DFT results

With DFT-HSE06, we obtain for Ra2CmRuO6 (No. 225) a computed energy band gap of 1.59 eV.
Calculations on GaScMgS4 (No. 62) with DFT-r2SCAN yield a dE_g/dP of -28.6 meV/GPa, a computed V(dE_g/dV) of 1.82 eV, a computed derivative of the smallest direct gap with respect to ln V of 1.63 eV and a modulus of hydrostatic compression of 63.9 GPa.